Computed values

Calculations on the N<sub>O</sub>-Mg<sub>Zr</sub> complex in m-zirconia (charge +2, spin 1/2, on the O site with 3 Zr at a mean 2.09 Å, about C1 symmetry, nucleus: Zr with 7 O at 2.05 to 2.29 Å, 3.09 Å from the atom with the most spin) with PBEsol on HSE06 geometries yield an e²qQ/h (⁹¹Zr) of 16.3 MHz and a Voronoi spin population of the atom of 0.015 electrons.